Computed values

TiWMoAl (F-43m), neutral Ti-on-Al antisite, 32-atom cell by HSE => density of electronic states g(E) within roughly 0.4 eV on either side of the Fermi level 0.578 states/eV per atom
La-438 (La4Ni3O8) (No. 139), Zn substitutional on Ni (ZnNi) (site 1 of 2), on 1 of 6 sublattice sites by r²SCAN => density of electronic states g(E) within roughly 0.4 eV on either side of the Fermi level 0.101 states/eV per atom, spin polarization near the Fermi level 25.13 %, net magnetic moment of the simulation cell (spin only) 3.99 Bohr magnetons, max. atomic spin moment m_s 0.885 Bohr magnetons
La4Bi3Te (No. 139) by MS0 => density of electronic states g(E) within roughly 0.4 eV on either side of the Fermi level 0.333 states/eV per atom
Na2TcI6 (No. 148) by r²SCAN => density of electronic states g(E) within roughly 0.4 eV on either side of the Fermi level 0.834 states/eV per atom